Calculated properties

4H-SiC [P63mc], Ge on Si's site next to a vacancy of C, 4H polytype, charge +2, on the C site with 4 Si at 1.89 Å and the Si site with 4 C at 1.89 to 1.90 Å | DFT-r2SCAN (remark: such values missed their lab check) | initial-state C 1s core-level binding-energy shift relative to the perfect crystal, averaged over 3 atoms 2.4 Å from the defect center 1.07 eV | initial-state C 1s core-level binding-energy shift relative to the perfect crystal, averaged over 6 atoms 3.2 Å from the defect center 1.05 eV | initial-state C 1s core-level binding-energy shift relative to the perfect crystal, averaged over 2 atoms 3.8 Å from the defect center 1.06 eV | initial-state C 1s core-level binding energy shift relative to the pristine crystal for an atom 3.9 Å from the defect center 1.08 eV